{"formula": "CrVO3", "sg": "R-3", "xc": "MACE-MPA-0 (machine-learned potential)", "cell volume per atom [Å³ per atom]": 10.5}
{"formula": "Ag3Pt", "sg": "Pm-3m, #221", "xc": "GGA-PBEsol", "E_f [eV atom⁻¹]": 0.01}
{"formula": "LaY5Al2O12", "sg": "Cm, #8", "case": "+1.12% shear, axes [001] and [010]", "xc": "DFT-LDA", "me* [mₑ]": 0.49}
{"formula": "Co2PI", "sg": "P-6m2, #187", "case": "at a pressure of 10 GPa", "xc": "revTPSS", "density of states N(E) averaged over approximately EF ± 0.2 eV [states/eV per atom]": 0.676, "⟨vF⟩ [10⁵ m/s]": 3.340}
{"formula": "ordered Al0.25Ga0.75N", "sg": "Cm, #8", "case": "+1.5% shear, axes [001] and [010]", "xc": "DFT-LDA", "mean nearest-neighbour (NN) spacing [Å]": 1.905, "distance from gallium to the closest atom in its first coordination shell [Å]": 1.919, "longest Ga bond length in the first coordination shell [Å]": 1.943}
{"formula": "Ag2MnSnS4", "sg": "I-42m, #121", "case": "ε_biax = +1% in the (001) plane", "experimental value": "unstrained Ag2MnSnS4 (monoclinic): band gap = 2.0 eV", "xc": "revPBE", "calculated VBM–CBM gap [eV]": 0.00}
{"formula": "FePtCo6", "sg": "P4/mmm", "xc": "EAM (force field)", "c44 [GPa]": 99.42}
{"formula": "Pb2MgSe2Te", "sg": "P-3m1, #164", "xc": "GGA-PBEsol", "reciprocal of the direction-averaged inverse hole effective mass [mₑ]": 0.220}
{"formula": "YSc3InN5", "sg": "Cm", "case": "-1% biaxial strain in the (010) plane", "xc": "GGA-PBEsol", "me* [mₑ]": 0.39}
{"formula": "WSeTe", "sg": "P63mc, #186", "case": "ε_biax = -0.75% in the (0001) plane", "xc": "DFT-LDA", "E_strained − E_unstrained [meV per atom]": 1.605, "mean in-plane stress σ∥ (positive = tensile) [GPa]": -1.586}
{"formula": "ZnIn", "sg": "P-6m2", "xc": "CHGNet 0.3.0 (machine-learned potential)", "cell volume per atom [Å³ per atom]": 22.2}
{"formula": "GaBNP", "sg": "P-6m2, #187", "xc": "DFT-LDA", "remark": "doubtful: it includes the strain energy of another functional's geometry", "E_f [eV atom⁻¹]": 1.47}